Simulation summary

LDA gives a nanosheet of γ-GaSe (R3m) (1L) a conduction band minimum below the vacuum level of 3.87 eV. Experimentally, GaSe (phase not stated) has an electron affinity of 3.35 eV. GGA-PBE predicts that the A7 Sb (0001) surface (14.7 Å thick layer) (remark: doubtful: it includes the strain energy of another functional's geometry) has a surface energy per unit area of 0.17 J m⁻².